The reaction [C4H7O]* + Mo(NtBu)2(NMe2)2 → NMe2* + [C4H7O]Mo(NtBu)2(NMe2)* (Mo(NtBu)2(NMe2)2 = bis(tert-butylimido)bis(dimethylamido)molybdenum) at a full inhibitor layer of butanal (bound by butanal → C4H7O* + ½ H2; 4.0 per nm²), less one molecule per cell, on pristine W(110) (surface cell area 1.48 nm², p = 10 Pa) was studied in transition-state theory on rev-vdW-DF2//r2SCAN+rVV10 (remark: not checked against measurements; an unconfirmed saddle; its electronic state is in doubt; the product can fall back, so it assumes a further step that takes 1 s; with estimated vibrations), where its log10 of the net rate per site in s⁻¹ at 150 °C, ignoring competing reactions equals -20.6, its log10 of the net rate per site in s⁻¹ at 250 °C, ignoring competing reactions equals -18.4 and its log10 of the net rate per site in s⁻¹ at 350 °C, ignoring competing reactions equals -18.4. Within transition-state theory on r2SCAN+rVV10, the reaction Ru(PhEt)(Et-chd) → Ru(PhEt)* + Et-chd* (Ru(PhEt)(Et-chd) = (1-ethyl-1,4-cyclohexadiene)(ethylbenzene)ruthenium) at a full inhibitor layer of butanal (bound by butanal → C4H7O* + ½ H2; 3.8 per nm²), less one molecule per cell, on bare Ru(0001) (1.57 nm² cell, gas at 10 Pa) (remark: not checked against measurements; a by-product's leaving isn't counted; a spectator ligand has slipped on or left its metal; from a constrained structure, not a true saddle; the inhibitors move aside, over an unknown barrier; with estimated vibrations) is found to have a log10 of the net rate per site in s⁻¹ at 150 °C, ignoring competing reactions of -11.1, a log10 of the net rate per site in s⁻¹ at 250 °C, ignoring competing reactions of -9.0 and a log10 of the net rate per site in s⁻¹ at 350 °C, ignoring competing reactions of -7.6. The reaction O-H* + RuCp2 → O-Ru(C5H5)* + CpH (RuCp2 = bis(cyclopentadienyl)ruthenium) at a full inhibitor layer of (dimethylamino)trimethylsilane (bound by SiMe3(NMe2) + H* → SiC3H9* + C2H7N; 2.8 per nm²), less one molecule per cell, on amorphous SiO2 surface with an OH density of 4.1 nm⁻² (surface cell area 1.45 nm², p = 10 Pa) was studied in transition-state theory on r2SCAN+rVV10 (remark: not checked against measurements; one patch of a glass that a learned potential made; the slab has a lower form; with estimated vibrations), where its log10 of the net rate per site in s⁻¹ at 150 °C, ignoring competing reactions equals -19.4, its log10 of the net rate per site in s⁻¹ at 250 °C, ignoring competing reactions equals -15.6 and its log10 of the net rate per site in s⁻¹ at 350 °C, ignoring competing reactions equals -13.2. Within transition-state theory on rev-vdW-DF2//r2SCAN+rVV10, the reaction O-H* + HfCp(NMe2)3 → O-Hf(C5H5)(NMe2)2* + HNMe2 (HfCp(NMe2)3 = (cyclopentadienyl)tris(dimethylamido)hafnium) at a full inhibitor layer of ethanol (bound by EtOH + OH* → C2H5O* + H2O; 5.9 per nm²) on amorphous HfO2 surface with an OH density of 6.7 nm⁻² (surface cell area 1.19 nm², p = 10 Pa) (remark: not checked against measurements; a surface atom is drawn up, over an unknown barrier; an unconfirmed saddle; one patch of a glass that a learned potential made; with estimated vibrations) is found to have a log10 of the net rate per site in s⁻¹ at 150 °C, ignoring competing reactions of -28.6, a log10 of the net rate per site in s⁻¹ at 250 °C, ignoring competing reactions of -24.5 and a log10 of the net rate per site in s⁻¹ at 350 °C, ignoring competing reactions of -21.7. The reaction Hacac → acac* + H* (by O-H scission, opening one of the surface's Si-N bonds; Hacac = acetylacetone (enol)) on β-Si3N4(0001) with 6.0 OH/nm² and 6.0 NH/nm² (surface cell area 1.50 nm², p = 10 Pa) was studied in transition-state theory on HSE06-D3(BJ)//r2SCAN+rVV10 (remark: r2SCAN+rVV10 missed its lab check on sticking probabilities; the product can fall back, so it assumes a further step that takes 1 s; the slab has a lower form; with estimated vibrations), where its log10 of the net rate per site in s⁻¹ at 150 °C, ignoring competing reactions equals -24.4, its log10 of the net rate per site in s⁻¹ at 250 °C, ignoring competing reactions equals -22.5, its log10 of the net rate per site in s⁻¹ at 350 °C, ignoring competing reactions equals -21.2 and its log10 of the net rate per site in s⁻¹ at 450 °C, ignoring competing reactions equals -20.3. Within transition-state theory on optB88-vdW//r2SCAN+rVV10, the reaction Mo(PhEt)2 → C16H19Mo* + H* (by C-H scission; Mo(PhEt)2 = bis(ethylbenzene)molybdenum) at a full inhibitor layer of pyridine (bound by pyridine → C5H4N* + ½ H2; 4.6 per nm²), less one molecule per cell, on pristine Mo(110) (surface cell area 1.54 nm², p = 10 Pa) (remark: not checked against measurements; a spectator ligand has slipped on or left its metal; a structure isn't fully relaxed; assumes that the H is carried off; with estimated vibrations) is found to have a log10 of the net rate per site in s⁻¹ at 150 °C, ignoring competing reactions of -10.6, a log10 of the net rate per site in s⁻¹ at 250 °C, ignoring competing reactions of -9.0 and a log10 of the net rate per site in s⁻¹ at 350 °C, ignoring competing reactions of -7.9. The reaction ZrCl4 → ZrCl3* + Cl* at a full inhibitor layer of butanethiol (bound by BuSH → C4H9S* + ½ H2; 5.6 per nm²), less one molecule per cell, on bare TiN(100) (1.78 nm² cell, gas at 10 Pa) was studied in transition-state theory on r2SCAN+rVV10 (remark: not checked against measurements; an unconfirmed saddle; its electronic state is in doubt; other bonds change too; the inhibitors move aside, over an unknown barrier; the reference layer relaxed to a lower form; with estimated vibrations), where its log10 of the net rate per site in s⁻¹ at 150 °C, ignoring competing reactions equals -10.8, its log10 of the net rate per site in s⁻¹ at 250 °C, ignoring competing reactions equals -9.0 and its log10 of the net rate per site in s⁻¹ at 350 °C, ignoring competing reactions equals -8.1. The reaction [CHO2]* + Mo(CO)6 → [CHO2]Mo(CO)5* + CO at a full inhibitor layer of HCOOH (bound by HCOOH + OH* → CHO2* + H2O; 4.5 per nm²) on amorphous Al2O3 surface with an OH density of 7.2 nm⁻² (surface cell area 1.11 nm², p = 10 Pa) was studied in transition-state theory on r2SCAN+rVV10 (remark: not checked against measurements; one patch of a glass that a learned potential made; the slab has a lower form; with estimated vibrations), where its log10 of the net rate per site in s⁻¹ at 150 °C, ignoring competing reactions equals -9.4, its log10 of the net rate per site in s⁻¹ at 250 °C, ignoring competing reactions equals -7.6 and its log10 of the net rate per site in s⁻¹ at 350 °C, ignoring competing reactions equals -6.3. Within transition-state theory on r2SCAN+rVV10, the reaction [C2H3O2]* + Hf(MeCp)2Me(OMe) → Me* + [C2H3O2]Hf(MeCp)2(OMe)* (Hf(MeCp)2Me(OMe) = methoxo(methyl)bis(methylcyclopentadienyl)hafnium) at a full inhibitor layer of acetic acid (bound by AcOH → C2H3O2* + ½ H2; 6.7 per nm²), less one molecule per cell, on bare Cu(111) (1.48 nm² cell, gas at 10 Pa) (remark: not checked against measurements; an unconfirmed saddle; with estimated vibrations) is found to have a log10 of the net rate per site in s⁻¹ at 150 °C, ignoring competing reactions of -9.0, a log10 of the net rate per site in s⁻¹ at 250 °C, ignoring competing reactions of -8.0 and a log10 of the net rate per site in s⁻¹ at 350 °C, ignoring competing reactions of -7.4.